## SrS3 in P-421m
PBEsol results
min. optical phonon freq. at Γ (imag. as negative): 91.53 cm-1

## TlHgSbBr6 in P312
PET-OMAD-S (machine-learned potential) results
min. optical phonon freq. at Γ (imag. as negative): 16.04 cm-1

## C15 LaNi2 in Fd-3m
HSE06 results
min. optical phonon freq. at Γ (imag. as negative): 88.88 cm-1

## Fe2Mn7 in P-62m
PET-OMat-S (machine-learned potential) results
min. optical phonon freq. at Γ (imag. as negative): 87.49 cm-1

## Ca8Rh in Fm-3m
HSE06 results
min. optical phonon freq. at Γ (imag. as negative): 61.32 cm-1

## Sr3Ta2ZrO9 in P-3m1
PBEsol results
min. optical phonon freq. at Γ (imag. as negative): 62.31 cm-1

## V2SiGe in Pmmm
PET-OMAD-S (machine-learned potential) results
min. optical phonon freq. at Γ (imag. as negative): -79.77 cm-1

## CaRuFeP2 in I-4m2
MACE-MPA-0 (machine-learned potential) results
min. optical phonon freq. at Γ (imag. as negative): 146.9 cm-1

## C3H5AuClN in P21/m, at 1 GPa
HSE06+D3(BJ) results
min. optical phonon freq. at Γ (imag. as negative): 34.42 cm-1

## RhTi7 in Fm-3m
PET-OMAD-S (machine-learned potential) results
min. optical phonon freq. at Γ (imag. as negative): -79.69 cm-1

## Sr3PbS4 in P4/mmm
PET-OMat-S+D3(BJ) (machine-learned potential) results
min. optical phonon freq. at Γ (imag. as negative): 43.74 cm-1

## CsTl2NbTe4 in I-42m
PET-OMAD-S (machine-learned potential) results
min. optical phonon freq. at Γ (imag. as negative): 10.74 cm-1